Computed values

ωB97M-V//ωB97X-D3(BJ) gives gaseous Mn(SiH3)(CO)5 (name: pentacarbonyl(silyl)manganese) (remark: not checked against measurements) an adiabatic electron affinity of 0.59 eV.
B2GP-PLYP-D3(BJ)//ωB97X-D3(BJ) gives gaseous InF3(CO) (name: carbonyltrifluoroindium) (remark: not checked against measurements) an AEA (anion consists of loosely bound fragments) of 2.10 eV and an anion VDE (anion is a weakly bound complex of fragments) of 3.69 eV.
B2GP-PLYP-D3(BJ)//ωB97X-D3(BJ) gives gaseous MoCp (name: (cyclopentadienyl)molybdenum) (remark: this method's mean absolute error is over its lab check's limit) an adiabatic electron affinity of 0.95 eV.
CCSD(T)//ωB97X-D3(BJ) gives gaseous Ni(CO)2 (name: dicarbonylnickel) (remark: spin-contaminated) an adiabatic electron affinity of 0.38 eV.
r2SCAN-D4//ωB97X-D3(BJ) predicts that gaseous AsH(NEtMe)2 (name: bis(ethylmethylamino)arsine) (remark: not checked against measurements; the ion is at best metastable) has an adiabatic electron affinity of -0.23 eV and a vertical electron detachment energy of the anion of 0.95 eV.
CCSD(T)//ωB97X-D3(BJ) predicts that gaseous AlMe2(CH2Ph) (name: (benzyl)dimethylaluminium) (remark: not checked against measurements) has an adiabatic electron affinity of 0.26 eV and a vertical electron detachment energy of the anion of 0.96 eV.
ωB97M-V//ωB97X-D3(BJ) gives gaseous V(NtBu)Br2 (name: dibromo(tert-butylimido)vanadium) (remark: not checked against measurements) an adiabatic electron affinity of 2.54 eV.
ωB97M-V//ωB97X-D3(BJ) predicts that gaseous Y(iPr)Cl (name: chloro(isopropyl)yttrium) (remark: not checked against measurements) has an adiabatic electron affinity (anion optimises to a rearranged structure) of 1.01 eV.
PBE0-D3(BJ)//ωB97X-D3(BJ) predicts that gaseous CuBr (name: copper monobromide) has an adiabatic electron affinity of 1.42 eV.
PBE0-D3(BJ)//ωB97X-D3(BJ) gives gaseous InBr3(C2H4) (name: tribromo(ethylene)indium) (remark: not checked against measurements; another form is lower in this method) an AEA (anion consists of loosely bound fragments) of 2.06 eV and an anion VDE (anion is a weakly bound complex of fragments) of 3.36 eV.
ωB97M-V//ωB97X-D3(BJ) predicts that gaseous Cr(CO)3(OH2) (name: aquatricarbonylchromium) (remark: not checked against measurements; a ground state's spin is unsure) has an adiabatic electron affinity of 0.57 eV.
r2SCAN-D4//ωB97X-D3(BJ) gives gaseous Rh(NH3) (name: amminerhodium) (remark: not checked against measurements) an AEA (anion consists of loosely bound fragments) of 0.48 eV and an anion VDE (anion is a weakly bound complex of fragments) of 1.16 eV.
PBE0-D3(BJ)//ωB97X-D3(BJ) gives gaseous BF(OH2) (name: aquafluoroboron) (remark: not checked against measurements; the neutral has a lower form; this method's vertical and adiabatic electronic energies are in an impossible order, so at least one is poor) an AEA (anion consists of loosely bound fragments) of 2.51 eV.
B2GP-PLYP-D3(BJ)//ωB97X-D3(BJ) predicts that gaseous N2H (name: diazenyl radical) (remark: not checked against measurements; the neutral has a lower form; this method's vertical and adiabatic electronic energies are in an impossible order, so at least one is poor) has an AEA (anion consists of loosely bound fragments) of 0.95 eV.
r2SCAN-D4//ωB97X-D3(BJ) gives gaseous TaF5(NCMe) (name: (acetonitrile)pentafluorotantalum) (remark: not checked against measurements; the ion may have a lower form) an adiabatic electron affinity of 1.32 eV.
PBE0-D3(BJ)//ωB97X-D3(BJ) gives gaseous WOCl4(NCMe) (name: (acetonitrile)tetrachlorooxotungsten) (remark: not checked against measurements; the ion may have a lower form) an AEA (anion consists of loosely bound fragments) of 3.34 eV.
CCSD(T)//ωB97X-D3(BJ) predicts that gaseous Ni(PH3) (name: (phosphine)nickel) (remark: not checked against measurements; a large triples correction) has an AEA (anion consists of loosely bound fragments) of 0.08 eV.
ωB97M-V//ωB97X-D3(BJ) gives gaseous InMe2(C2H4) (name: (ethylene)dimethylindium) (remark: not checked against measurements) an AEA (anion consists of loosely bound fragments) of 1.04 eV.
ωB97M-V//ωB97X-D3(BJ) gives gaseous AlMe2(PH3) (name: dimethyl(phosphine)aluminium) (remark: not checked against measurements) an AEA (anion consists of loosely bound fragments) of 0.72 eV and an anion VDE (anion is a weakly bound complex of fragments) of 1.29 eV.
PBE0-D3(BJ)//ωB97X-D3(BJ) predicts that gaseous HfH (name: hafnium monohydride) has an adiabatic electron affinity of 0.45 eV.
CCSD(T)//ωB97X-D3(BJ) predicts that gaseous Ni(N2) (name: (dinitrogen)nickel) (remark: not checked against measurements; a large triples correction; this method's vertical and adiabatic electronic energies are in an impossible order, so at least one is poor) has an AEA (anion consists of loosely bound fragments) of 0.27 eV.
B2GP-PLYP-D3(BJ)//ωB97X-D3(BJ) predicts that gaseous SeMePh (name: methyl(phenyl)selenium) (remark: not checked against measurements; the ion is at best metastable) has an AEA (anion consists of loosely bound fragments) of -0.16 eV and an anion VDE (anion is a weakly bound complex of fragments) of 2.37 eV.
PBE0-D3(BJ)//ωB97X-D3(BJ) predicts that gaseous IrCp(NCMe) (name: (acetonitrile)(cyclopentadienyl)iridium) (remark: not checked against measurements; the ion may have a lower form) has an adiabatic electron affinity of 0.55 eV.
B2GP-PLYP-D3(BJ)//ωB97X-D3(BJ) predicts that gaseous AuBr (name: gold monobromide) (remark: this method's mean absolute error is over its lab check's limit) has an adiabatic electron affinity of 2.12 eV.